Computed values

HSE06 (relaxed in HSE06) predicts that the Cl_O defect in a-In-Ga-Zn-O with a cation ratio of In:Ga:Zn = 10:1:1 (at an O site originally bonded to In at 2.08 Å, Zn at 2.09 Å, In at 2.11 Å, In at 2.52 Å, Fermi level at the conduction band minimum, against ½Cl2 and ½O2) (remark: a learned potential made the glass; not checked against measurements; one site in one model; may include the glass's own relaxation; includes a lasting rearrangement of the glass) has a formation energy (charge -1) of 3.79 eV. optB88-vdW//rev-vdW-DF2 predicts that Ru(CH2CHCHCH)(PhEt) adsorbed on Ru(0001) (PhEt: ethylbenzene) (remark: the same calculation in rev-vdW-DF2 missed its lab check) has a formation energy (against Ru(s), CH4(g) and H2(g)) of 9.47 eV. rev-vdW-DF2 predicts that NH2 adsorbed on Rh(111) precovered with 6.0 N per nm² (1.01 nm² cell) (remark: this method missed its lab check on clean surfaces; the layer has a lower arrangement that the search missed) has a formation energy (against NH3(g) and H2(g)) of -0.32 eV and a change in adsorption energy from the clean surface (positive if weaker) of 0.17 eV. RPBE//rev-vdW-DF2 gives SiClF2* on NiSi(010) (Ni/Si termination, cell with b < a < c) (remark: the same calculation in rev-vdW-DF2 missed its lab check) a formation energy (against HF(g), SiH4(g), HCl(g) and H2(g)) of -3.18 eV. HSE06 (relaxed in HSE06) gives molecular O2 trapped interstitially in an amorphous In/Ga/Zn oxide, In:Ga:Zn = 3:1:2 (at a site beside a void where it rests at charge 0 as a triplet O2 molecule, with O bonded to no metal, and O bonded to no metal, Fermi level at the conduction band minimum, against O2 gas) (remark: a learned potential made the glass; not checked against measurements, and a related check on crystals missed; without dispersion; one site in one model) a formation energy (charge 0) of 0.17 eV and a formation energy (charge -1) of 0.22 eV. optB88-vdW//rev-vdW-DF2 gives CHNH adsorbed on Cu(111) (remark: the same calculation in rev-vdW-DF2 missed its lab check) a formation energy (against CH4(g), NH3(g) and H2(g)) of 2.30 eV. r2SCAN+rVV10//rev-vdW-DF2 predicts that Rh(CH2CHCH) on Si-terminated RhSi(011) (MnP prototype, axes b < a < c) (remark: the same calculation in rev-vdW-DF2 missed its lab check) has a formation energy (against Rh(s), CH4(g) and H2(g)) of 3.27 eV. rev-vdW-DF2 predicts that SiHCl on Si-terminated h-MoSi2(10-11) (remark: this method missed its lab check) has a formation energy (against SiH4(g), HCl(g) and H2(g)) of -1.70 eV. HSE06 predicts that H_i in a-Ga2O3 (mean over 15 sites with 1 Ga around the site, Fermi level at the conduction band minimum, against ½H2) (remark: a learned potential made the glass; not checked against measurements) has a formation energy (charge -1, counting only the hydride at -1) of 0.48 eV. RPBE//rev-vdW-DF2 gives atomic H adsorbed on Si-terminated CoSi2(111) precovered with 2.0 Co(Cp) per nm² (1.49 nm² cell) (remark: the same calculation in rev-vdW-DF2 missed its lab check on clean surfaces) a formation energy (against H2(g)) of -0.13 eV. HISS gives molecular H2 trapped interstitially in an amorphous In/Ga/Zn oxide, In:Ga:Zn = 3:1:1 (mean over sites beside voids, Fermi level at the conduction band minimum, against H2 gas) (remark: a learned potential made the glass; not checked against measurements) a formation energy (charge 0, where H2 stays whole) of 0.16 eV. optB88-vdW//rev-vdW-DF2 gives adsorbed Ir(CH2CHCH2)(CO) on Ir(211) (remark: the same calculation in rev-vdW-DF2 missed its lab check) a formation energy (against Ir(s), CH4(g), H2O(g) and H2(g)) of 1.97 eV.